Calculated properties

| crystal | symmetry | functional | net magnetic moment μ [μB/atom] |
|---|---|---|---|
| intermetallic Co6PtNi5 | Immm | r2SCAN | 1.27 |